Crystal  Space group  System  Method  Density of states within about 0.4 eV of the Fermi level [states/eV per atom]
TaNbCN  P3m1  neutral C_N (next to 3 Nb and 3 Ta), simulation box of 32 atoms  PBEsol  0.363